{"formula": "first transition state in the aqueous cleavage of the In-N bond of In(OH)2(H2O)-NHIn(OH)2(H2O) (a cluster model of InN) by H2O2 (keeping its O-O bond)", "case": "3 further explicit waters, etchant at 1 mol/L, a path on which the metal first binds the new group; at this point: In-O forms and H transfer", "xc": "B3LYP-D4/C-PCM", "magnitude of the imaginary frequency ν‡ [cm^-1]": 710, "length of the forming In–O bond [Å]": 2.396, "∠(forming bond, bond to LG) [°]": 80}
{"formula": "the reaction Al(CH3CH(CH2)CH3)2F* → Al(CH3CH(CH2)CH3)2* + F* on Al-terminated Ni2Al3(10-11)", "xc": "harmonic transition-state theory on RPBE//rev-vdW-DF2", "log10 of the rate constant of the forward reaction in s⁻¹ at 200 °C": 6.7, "log10 of the rate constant of the forward reaction in s⁻¹ at 300 °C": 7.8, "log10 of the rate constant of the forward reaction in s⁻¹ at 400 °C": 8.6, "log10 of the reverse rate constant in s⁻¹ at 300 °C, per site at unit coverages": 8.8, "log10 of the reaction probability per gas-surface collision at 300 °C": -3.7}
{"formula": "GaN(0001), with three F for every four top Ga atoms", "case": "ligand transfer F* + TiCl4 → Cl* + TiFCl3, which hands Cl to a top Ga atom (originally bonded to 3 N and 3 F), 1.40 nm² cell", "xc": "HSE06-D3(BJ)//r2SCAN+rVV10", "remark": "not checked against measurements; other bonds change too; the polar slab has an unscreened field", "E_ads of the reactant prior to reaction (more negative = stronger binding) [eV]": -2.68, "E_rxn, isolated reactants to isolated products [eV]": -0.64, "ΔE_rxn (separated reactants → adsorbed products, before desorption) [eV]": -2.21, "desorption energy of the product molecule [eV]": 1.57}
{"formula": "α-Al2O3", "sg": "R-3c", "case": "Ca on Al's site next to Hf on Al's site, charge +1, spin 1/2, about C1 symmetry, nucleus: Al with 6 O at 1.79 to 2.18 Å, 2.18 Å from the atom with the most spin", "xc": "DD-PBE0 on HSE06 geometries", "²⁷Al CQ [MHz]": -6.81, "N↑ − N↓ in the atom's Voronoi cell [electrons]": -0.008}
{"formula": "non-crystalline Ga-Zn oxide of metal composition Ga:Zn = 1:5", "case": "O atom (bonded to 1 Ga and 3 Zn; 2.99 Å from the defect) at an O vacancy (charge +2; the missing O was bonded to 1 Ga and 3 Zn; nearest metals Zn at 2.2 Å, Zn at 2.4 Å, Zn at 2.8 Å, Ga at 2.9 Å and Ga at 3.1 Å)", "xc": "LAK on r2SCAN geometries", "remark": "such values missed their lab check; a learned potential made the glass; includes a lasting rearrangement of the glass", "¹⁷O quadrupole coupling C_Q (eQV_zz/h) [MHz]": 3.64}
{"formula": "interstitial O near the interface of SiO2 on Si(001) (model 2)", "case": "8.2 Å into the Si from interface 2, bonded to 2 Si at charge 0", "xc": "r2SCAN meta-GGA", "remark": "one site in one model; shallow levels aren't counted", "thermodynamically stable charge state across the entire band gap of Si [e]": 0.00}
{"formula": "fluorinated m-HfO2(-111) with 18.3 F/nm²", "case": "reaction Hf* + pyridine(g) → Hf(py)* (py = pyridine) at a top Hf atom (originally bonded to 6 F; already out on the surface, 6.3 Å from its lattice site), in a rebuilt form of the surface, 1.31 nm² cell", "xc": "rev-vdW-DF2//r2SCAN+rVV10", "remark": "not checked against measurements; the surface has many rebuilt forms, and lower ones may exist; the surface is metastable, as it has a lower form", "reaction energy ΔE for taking up the ligand [eV]": -1.46}
{"formula": "amorphous In-Ga-Zn oxide (In:Ga:Zn = 5:1:3)", "case": "O atom (bonded to 3 In and 1 Zn; 2.53 Å from the defect) at an O vacancy holding two H (charge +2; as one H on metal and a hydroxyl; the missing O was bonded to 2 In and 2 Zn; nearest metals In at 1.9 Å, Zn at 2.1 Å, Zn at 2.2 Å, In at 2.6 Å and Zn at 3.7 Å)", "xc": "r2SCAN meta-GGA", "remark": "not checked against measurements; a learned potential made the glass; without the cell's charged background, about 0.2 eV higher per unit of positive charge; with the core hole its sign may differ", "initial-state oxygen 1s core-electron binding energy minus its mean value in the film without defects [eV]": 0.33, "O 1s binding energy shift in the initial-state approximation, relative to the same atom without the defect [eV]": 0.04}
{"formula": "monoclinic Ga2O3", "case": "hafnium–oxygen defect pair (Hf_Ga–O_i), in its lowest form at each charge", "xc": "r2SCAN meta-GGA", "remark": "not checked against measurements", "relaxation volume of the defect with charge +1, electron chemical potential at the VBM [Å³]": 14.4, "charge-state +1 relaxation volume, Fermi level pinned to the conduction band edge [Å³]": 21.6, "∂E^f/∂ε_biax, (001) plane, tensile ε > 0, q = +1, EF = VBM [meV/%]": -205, "dE_f/dε (uniaxial stress ∥ [100], tensile ε > 0, q = +1, EF = E_VBM) [meV/%]": -21}
{"formula": "the reaction Ru(C6H6)(chd)* + O* → Ru(chd)* + cyclo[CH(O)CHCHCHCHCH]* on Ru(0001) precovered with 5.0 O per nm²", "case": "1.59 nm² cell, chd: 1,3-cyclohexadiene", "xc": "RPBE//rev-vdW-DF2", "remark": "the clean surface's value is doubtful; only an estimate, as no saddle converged; the clean surface's cell may differ in width", "change in apparent activation energy relative to the clean surface, both measured from the gas phase [eV]": 1.10}
{"formula": "clean monoclinic HfO2(-111) surface", "case": "one impact of a neutral 25 eV C atom, incident along the normal, on a line that passes 0.80 Å from O 1.2 Å below the top and 1.59 Å from Hf 1.2 Å below the top, slab at 0 K", "xc": "r2SCAN+rVV10 on r2SCAN geometries", "remark": "not checked against measurements; one trajectory, not a mean", "long-term energy change, relaxed C-bearing slab and sputtered species at rest, relative to the intact slab plus the free C projectile [eV]": -3.33}
{"formula": "adsorbate-free Pt (111) facet", "case": "surface Pt atom (bonded to 9 Pt, and to C of the adsorbate; 0.1 Å above the adsorbate-free surface's top heavy atom; one of 5 alike) beside the adsorbed product of the step Co(C5H5)(CO)* → Co(C5H5)* + CO* (earlier: CoCp(CO)2 dissociates at its bond to CO), coverage 0.94 per nm²", "xc": "r2SCAN+rVV10", "remark": "the program warned about the relaxation's electronic state; the product may have lower forms", "smallest bond length d(Pt–Pt) [Å]": 2.72, "d_max(Pt–Pt) [Å]": 2.88, "r(Pt_surf–C_ads) [Å]": 2.09}
{"formula": "zircon-type ZrSiO4", "case": "interstitial chlorine atom (Cl_i), in the lowest form on its migration path", "xc": "HSE06 hybrid DFT", "remark": "a rival form or path lies close; not checked against measurements", "minimum eigenvalue of the elastic dipole tensor P(q = +1), electron chemical potential at the VBM (positive for a defect that expands the host) [eV]": 7.0, "middle of the three eigenvalues of the elastic dipole P, charge state q = +1, Fermi level pinned at the VBM, P > 0 for expansion [eV]": 19.0, "maximum eigenvalue of the elastic dipole tensor Pij for q = +1 and EF = E_VBM (positive = expansive) [eV]": 22.2}
{"formula": "gaseous CF3OH", "case": "name: trifluoromethanol", "xc": "binary-encounter-Bethe (BEB) theory on G0W0 levels//ωB97X-D3(BJ)", "remark": "not checked against measurements", "Maxwellian electron-impact ionization rate coefficient at Te = 2 eV [m³/s]": 1.4e-17, "Maxwellian electron-impact ionization rate coefficient at Te = 3 eV [m³/s]": 2.5e-16, "Maxwellian electron-impact ionization rate coefficient at Te = 5 eV [m³/s]": 3e-15, "Maxwellian electron-impact ionization rate coefficient at Te = 10 eV [m³/s]": 2.6e-14}
{"formula": "aqueous cleavage of the Si-Si bond of SiH(OSiH3)2-SiH3 (a cluster model of silicon's native oxide) by water (helped by H3PO4)", "case": "3 further explicit waters, etchant at 1 mol/L, associative path", "xc": "r2SCAN-D4/SMD//B3LYP-D4", "remark": "this method missed its lab check; the change with temperature is unreliable", "common logarithm of the transition-state theory (TST) rate per bond per second in 1 molar etchant at 80 °C": -4.4, "common logarithm of the transition-state theory (TST) rate per bond per second in 1 molar etchant at 160 °C": -3.2}
{"formula": "gaseous SiMe3(NEtMe)", "case": "name: (ethylmethylamino)trimethylsilane", "xc": "binary-encounter-Bethe (BEB) theory on Hartree-Fock orbitals with an ωB97M-V threshold", "remark": "this method missed its lab check", "maximum total ionisation cross section by electron impact [Å²]": 22.2}
{"formula": "Si–H bond-breaking reaction of the model silicon cluster Si(SiH3)2(OH)-H with OH⁻ in water", "case": "3 further explicit waters, etchant at 1 mol/L, associative path", "xc": "PBE0-D3(BJ)/SMD//B3LYP-D4", "remark": "this method missed its lab check; the change with temperature is unreliable; rough, as its top isn't a saddle", "common logarithm of the transition-state theory (TST) rate per bond per second in 1 molar etchant at 80 °C": 4.6}
{"formula": "freestanding 1L h-BN", "case": "one impact of a neutral 25 eV H atom, incident along the normal, aimed at a point 0.1 Å from the highest B atom, on a line that passes 0.10 Å from B at the top and 1.38 Å from N at the top, slab at 0 K, depths below the host's highest atom, negative above it", "xc": "r2SCAN molecular dynamics", "remark": "one trajectory, not a mean", "depth z of the projectile 5.7 fs into the simulation [Å]": -1.29, "depth z of the projectile 6.7 fs into the simulation [Å]": -1.87, "depth z of the projectile 7.8 fs into the simulation [Å]": -2.44}
{"formula": "BH3(ads) → BH2(ads) + H(ads) on Ir(111) at a Cl precoverage of 7.8 nm⁻²", "case": "1.03 nm² cell", "xc": "harmonic transition-state theory on RPBE//rev-vdW-DF2", "remark": "the layer rearranges into a higher form than its reference, and a lower one may exist; the search may have missed a lower arrangement of the layer; the saddle is mainly another motion than the bond's breaking; further bonds break past the saddle", "log10 of the rate constant of the forward reaction in s⁻¹ at 200 °C": 10.7, "log10 of the rate constant of the forward reaction in s⁻¹ at 300 °C": 11.2, "log10 of the rate constant of the forward reaction in s⁻¹ at 400 °C": 11.5}
{"formula": "A-type La2O3", "case": "strontium–vacancy defect pair (SrLa–VO), charge 0, spin 1/2, on the O site with 6 La at a mean 2.73 Å, about Cs symmetry, nucleus: La with 7 O at 2.36 to 2.72 Å, 6.18 Å from the atom with the most spin", "xc": "HSE06 hybrid DFT", "remark": "the isotropic part lacks core polarization", "smallest-magnitude principal value of the HFC tensor A(¹³⁹La) [MHz]": 11.3, "intermediate-magnitude principal value of the ¹³⁹La hyperfine tensor [MHz]": 11.3, "lanthanum-139 principal hyperfine constant Azz (largest in magnitude) [MHz]": 11.9}
{"formula": "amorphous InGaZnO_x (In/Ga/Zn molar ratio 1/4/1)", "case": "O atom (neighbours Ga at 1.86 Å (which has 5 O), Ga at 1.86 Å (3 O); 3.15 Å from the defect) at an O vacancy (charge 0; the missing O was bonded to 3 Ga; nearest metals Ga at 1.5 Å, Ga at 1.7 Å, Ga at 2.5 Å, Ga at 3.3 Å and Ga at 3.5 Å), 1 eV broadening, energy scale calibrated to ZnO's measured peak", "xc": "r2SCAN with a full core hole", "remark": "such values missed their lab check; a learned potential made the glass", "5th peak energy in O K-XANES (of 5 peaks) [eV]": 544.8}
{"formula": "non-crystalline In-Ga oxide of metal composition In:Ga = 1:2", "case": "Ga atom (bonded to 4 O; 3.79 Å from the defect) at an O vacancy (charge +2; the missing O was bonded to 1 In and 2 Ga; nearest metals Ga at 1.8 Å, In at 2.1 Å, Ga at 2.6 Å, Ga at 3.2 Å and In at 3.3 Å)", "xc": "r2SCAN meta-GGA", "remark": "such values missed their lab check; a learned potential made the glass; includes a lasting rearrangement of the glass", "⁷¹Ga quadrupole coupling C_Q (eQV_zz/h) [MHz]": 10.0, "quadrupolar asymmetry parameter ηQ": 0.25}
{"formula": "amorphous InGaZnO_x (In/Ga/Zn molar ratio 1/3/2)", "case": "Ga atom (bonded to 5 O; 3.28 Å from the defect) at an O vacancy with one H 2.6 Å away (charge -1; as H on metal; the missing O was bonded to 1 Ga and 3 Zn; the metals nearest to the vacant site are Ga at 1.5 Å, Zn at 1.7 Å, Zn at 1.8 Å, Zn at 3.0 Å and Ga at 3.3 Å)", "xc": "LAK on r2SCAN geometries", "remark": "such values missed their lab check; a learned potential made the glass; metals trap two of the electrons, and in HSE06 such forms are almost never as stable as charge +1", "⁷¹Ga quadrupole coupling C_Q (eQV_zz/h) [MHz]": -10.7}
{"formula": "C at O's lattice site in an m-HfO2(001) stack between Ti3AlC(001) electrodes", "case": "9.2 Å from the electrode's outer plane at interface 1, in the monoclinic HfO2, at a site bonded to 3 Hf, 7.5×10¹³ per cm²", "xc": "HSE06 hybrid DFT", "remark": "one site in one model; includes a wider rearrangement of the stack; a lone defect's would differ; run without spin; not checked against measurements", "defect formation energy with EF fixed at the electrode's Fermi level and graphite and O2 molecules as reservoirs [eV]": 6.06}
{"formula": "isolated slab with 6 metal-atom layers built from bulk P21/c HfO2 in the (001) orientation", "case": "2×1 cell, bare, doped with 1 Be for Hf and 1 O vacancy per 53 Å² cell, dopants in the second cation layer", "xc": "r2SCAN+rVV10", "remark": "not checked against measurements", "mean bond-vector displacement upon doping in cation plane 1 from the face nearest the dopants [Å]": 0.75, "mean bond-vector displacement upon doping in cation plane 2 from the face nearest the dopants [Å]": 0.73, "mean bond-vector displacement upon doping in cation plane 3 from the face nearest the dopants [Å]": 0.19, "mean bond-vector displacement upon doping in cation plane 4 from the face nearest the dopants [Å]": 0.09, "mean bond-vector displacement upon doping in cation plane 5 from the face nearest the dopants [Å]": 0.06, "mean bond-vector displacement upon doping in cation plane 6 from the face nearest the dopants [Å]": 0.04}
{"formula": "reaction Al(EtCp)(CH3)* → Al(EtCp)* + CH3* on Al-terminated NiAl(100)", "xc": "rev-vdW-DF2", "Al-C bond length in the transition state (breaking bond) [Å]": 3.48, "TS imaginary mode frequency with a frozen slab (absolute value) [cm^-1]": 155, "Q_ads^TS (Bader, net) [e]": -3.13, "zero-point energy correction to the forward activation energy [eV]": -0.04}
{"formula": "ZnO (zinc oxide)", "case": "silver–nitrogen defect pair (AgZn–NO), charge 0, C1 symmetry", "xc": "PBEsol at r2SCAN's lattice", "mean N–Zn distance over 3 neighbors of the defect N atom in a 72-site cell with one k-point [Å]": 1.939}
{"formula": "an extra S atom in amorphous Ta36Si14N50", "case": "mean over cells, without zero-point energy", "xc": "RPBE on rescaled r2SCAN geometries", "remark": "not checked against measurements; a cell of the glass isn't fully settled; the settled glass's own saddles weren't calculated, which makes the barrier unsure; a most stable site has a host atom moved to another place, and a lower one may have been missed; leaves out a cell with no converged saddle; for H in metallic glasses such barriers are mostly above the measured ones; a learned potential made the glass", "activation energy for diffusion [eV]": 3.49}
{"formula": "the reaction CH3* → CH2* + H* on Mo/Si-terminated tetragonal MoSi2(110)", "xc": "RPBE//rev-vdW-DF2", "remark": "not checked against measurements", "reaction energy with each species adsorbed separately [eV]": 0.07}
{"formula": "Ru(CH3)Cl3 adsorbate on the Al/Ru-terminated RuAl(110) facet", "xc": "RPBE//rev-vdW-DF2", "remark": "the same calculation in rev-vdW-DF2 missed its lab check", "formation energy (reference phases: Ru(s), CH4(g), HCl(g), H2(g)) [eV]": -0.74}
{"formula": "zinc-blende GaP", "sg": "F-43m", "case": "vacancy of Ga next to interstitial H, charge 0, spin 1, about C3v symmetry, nucleus: Ga with 4 P at 2.36 Å, 4.6 Å from the atom with the most spin, mean of 3 alike", "xc": "HSE06 hybrid DFT", "N↑ − N↓ in the atom's Voronoi cell [electrons]": -0.001, "integrated s spin density inside the atomic PAW sphere [electrons]": -0.001, "l = 1 component of the spin population in the atom's PAW sphere [electrons]": -0.002, "atomic d spin population ρd (PAW sphere) [electrons]": 0.001}
{"formula": "splitting of the silicon–chlorine bond of SiH(SiH3)2–Cl (a cluster mimicking silicon etched with a halogen) by HF2⁻ in water", "case": "3 further explicit waters, etchant at 1 mol/L, associative path", "xc": "LC-ωPBE-D3(BJ)/SMD//B3LYP-D4", "remark": "this method missed its lab check; the change with temperature is unreliable; rough, as its top isn't a saddle", "common logarithm of the transition-state theory (TST) rate per bond per second in 1 molar etchant at 80 °C": 6.9}